Simulation summary

transition-state theory on rev-vdW-DF2//r2SCAN+rVV10 run on a-SiO2 (4.1 OH/nm²), H2 adsorbed on a full inhibitor layer of (diethylamino)trimethylsilane (bound by SiMe3(NEt2) + H* → SiC3H9* + C4H11N; 2.8 per nm²), lateral cell area: 1.45 nm² (remark: r2SCAN+rVV10 missed its lab check on layers' densities and losses; one patch of a glass that a learned potential made; the slab has a lower form) finished: log10 of the rate constant for non-dissociative desorption in s⁻¹ at 150 °C = 11.7, log10 of the rate constant for non-dissociative desorption in s⁻¹ at 250 °C = 11.6, log10 of the rate constant for non-dissociative desorption in s⁻¹ at 350 °C = 11.6, log10 of the rate constant for non-dissociative desorption in s⁻¹ at 450 °C = 11.5